c-BN, ($\mathrm{S_{N}}$ + $\mathrm{V_{B}}$) complex, charge +1, spin 1/2, about Cs symmetry, nucleus: B with 3 N at 1.53 to 1.55 Å and 1 S at 1.89 Å, 3.08 Å from the atom with the most spin | r²SCAN on HSE06 geometries (remark: may be spin-contaminated; in a test radical the isotropic part was over 25% off the all-electron value) | a$_{iso}$(¹¹B): -25.6 MHz | dipolar hyperfine coupling T of ¹¹B (A∥ = a$_{iso}$ + 2T): -4.84 MHz